{"compound": "rhombohedral CoAg", "space_group": "R-3m", "method": "GGA-PBE", "electronic DOS in a window of about ±0.2 eV centered on the Fermi energy [states/eV per atom]": 1.004, "mean Fermi speed [10⁵ m/s]": 3.517, "spin polarisation near the Fermi level [%]": -70.59, "highest spin magnetic moment among all atomic sites [Bohr magnetons]": 1.835}